DFT-r2SCAN run on YbCr2Si2(100) slab (I4/mmm), d_slab = 7.4 Å (remark: 4f moments left out) finished: magnetization M = 1.36 μ_B/atom
PBEsol+SOC run on RbMnSe2(100) slab (I-4m2), d_slab = 5.9 Å (remark: doubtful: the smearing may have much effect on the result) finished: magnetization M = 0.99 μ_B/atom